DFT results

With WC, we obtain for the rock salt cadmium oxide(001) surface (9.4 Å thick film) an electronic density of states near the Fermi level (within about 0.2 eV) of 0.170 states/eV per atom.